| crystal | space group | method | bulk modulus [GPa] |
|---|---|---|---|
| RuNiGe4 | I4/mcm | PBEsol | 151 |
| Ba4Cu3 | C2/m | PBEsol | 18 |
| Ga4SiGeTe2 | I-4 | PBEsol | 55 |
| CdHg2Zn2S5 | R3m | PET-OMat-S (machine-learned potential) | 56 |
| Cd3Hg2S4Te | Imm2 | Stillinger-Weber (force field) | 59 |
| Y3ScAl4O12 | Pm | HSE06 | 215 |
| ordered LaSe0.75S0.25 | Pm-3m | PET-OMat-S (machine-learned potential) | 67 |
| HfTa4CN3 | Cm | PET-OMAD-S (machine-learned potential) | 281 |
| Ca3Ni8In | R3m | PBEsol | 118 |
| Ti2WB2 | P4/mbm | PBEsol | 245 |
| VSnS4 | P21/c | PET-OMat-S (machine-learned potential) | 58 |
| Ag7AuGa2Sb | Cm | MACE-MPA-0 (machine-learned potential) | 73 |
| Cs3AgO | P63/mmc | PBEsol | 8 |
| CuMn2Sn2 | Pmma | PET-OMat-S (machine-learned potential) | 76 |
| MnIrCoSi | Imm2 | MACE-MPA-0 (machine-learned potential) | 227 |
| ordered Ta0.75Nb0.25Ni | I4mm | MACE-MPA-0 (machine-learned potential) | 158 |